Crystal & Space group & Theory & Shortest distance from Sr to its first shell of neighbours [Å] & Longest distance from Sr to its first shell of neighbours [Å] \\
\hline
Sr3Ca3CoCu2Al3 & Cm, no. 8 & DFT-r2SCAN & 3.254 & 3.384 \\
SrLi2GeS2Se2 & C2, no. 5 & DFT-r2SCAN & 3.142 & 3.335 \\